First-principles data

Within DFT (r2SCAN), Tl2WO6 (P321) is found to have a mass per unit volume of 9.56 g/cm³, an energy relative to the most stable decomposition products of 37 meV atom⁻¹ and a cohesive energy of 4.67 eV atom⁻¹.
Within r2SCAN+U, NaCuO<sub>2</sub> (#12) is found to have a mass per unit volume of 4.34 g/cm³ and an energy relative to the most stable decomposition products of -62 meV atom⁻¹.
La<sub>5</sub>YIr<sub>3</sub> (#8) was studied in DFT (r2SCAN), where its mass per unit volume equals 7.68 g/cm³, its energy relative to the most stable decomposition products equals 26 meV atom⁻¹, its cohesive energy equals 5.69 eV atom⁻¹ and its density of states at the Fermi level equals 0.87 per eV per atom.
SnO<sub>2</sub> (#60) was studied in DFT (r2SCAN), where its mass per unit volume equals 6.96 g/cm³, its energy relative to the most stable decomposition products equals 15 meV atom⁻¹ and its cohesive energy equals 4.79 eV atom⁻¹. Experiment gives SnO2 (P42/mnm) a cohesive energy of 1381.1 kJ/mol (enthalpy of atomisation at 298.15 K). Experiment gives SnO2 (tetragonal, P42/mnm) a density of 6950 kg/m³ (293 K).
Ni<sub>24</sub>Ge<sub>24</sub>C (#6) (NM calculation) was studied in DFT (r2SCAN), where its mass per unit volume equals 8.08 g/cm³, its cohesive energy equals 4.52 eV atom⁻¹ and its density of states at the Fermi level equals 0.32 per eV per atom.
CuInPb<sub>2</sub> (#68) was studied in DFT (r2SCAN), where its mass per unit volume equals 9.83 g/cm³, its energy relative to the most stable decomposition products equals 72 meV atom⁻¹, its cohesive energy equals 2.94 eV atom⁻¹ and its density of states at the Fermi level equals 0.42 per eV per atom.
Within r2SCAN+rVV10, Tl<sub>3</sub>NbS<sub>4</sub> (#43) is found to have a mass per unit volume of 6.03 g/cm³, an energy relative to the most stable decomposition products of 16 meV atom⁻¹ and a cohesive energy of 4.02 eV atom⁻¹.
CaSmAlGeO<sub>6</sub> (#7) was studied in DFT (r2SCAN), where its mass per unit volume equals 6.15 g/cm³.
Within r2SCAN+rVV10, SbSe<sub>2</sub> (#12) is found to have a mass per unit volume of 5.64 g/cm³, an energy relative to the most stable decomposition products of -2 meV atom⁻¹ and a cohesive energy of 2.98 eV atom⁻¹.
Within DFT (r2SCAN), ScTi<sub>4</sub>N<sub>4</sub> (#12) is found to have a mass per unit volume of 4.96 g/cm³, an energy relative to the most stable decomposition products of 30 meV atom⁻¹, a cohesive energy of 6.49 eV atom⁻¹ and a density of states at the Fermi level of 0.44 per eV per atom.
Within DFT (r2SCAN), Zr<sub>2</sub>O<sub>3</sub> (#115) is found to have a mass per unit volume of 6.79 g/cm³, a cohesive energy of 7.36 eV atom⁻¹ and a density of states at the Fermi level of 0.133 per eV per atom.
LaTaN<sub>2</sub> (#166) was studied in DFT (r2SCAN), where its mass per unit volume equals 10.75 g/cm³, its cohesive energy equals 6.76 eV atom⁻¹ and its density of states at the Fermi level equals 0.36 per eV per atom.